Simulation summary

Task: estimate the HISS result for O vacancy with added H near the amorphous HfO<sub>2</sub>/amorphous In<sub>3</sub>GaZn<sub>2</sub>O<sub>8</sub> interface (5.1 Å into the amorphous HfO2 from interface 1) (remark: one site in one model; the defect moves or rebonds away from this site; a lower structure may be missing; the passivant doesn't stay bonded at the defect; not checked against measurements).
Answer: passivation energy with respect to molecular H<sub>2</sub> for E<sub>F</sub> at midgap of amorphous In<sub>3</sub>GaZn<sub>2</sub>O<sub>8</sub> (exothermic < 0) -1.50 eV

Task: estimate the r²SCAN result for the 12 non-hydroxyl O atoms (those within 4 Å of the defect) at interstitial H (charge +1; as a hydroxyl; nearest metals In at 2.6 Å, In at 2.7 Å, In at 2.7 Å, Ga at 2.9 Å and In at 3.0 Å) in amorphous In-Ga-Zn oxide (In:Ga:Zn = 10:1:1) (remark: not checked against measurements; a learned potential made the glass; without the cell's charged background, about 0.2 eV higher per unit of positive charge).
Answer: initial-state ⟨E<sub>B</sub>(defect) − E<sub>B</sub>(no defect)⟩ for the O 1s level of the same atoms 0.11 eV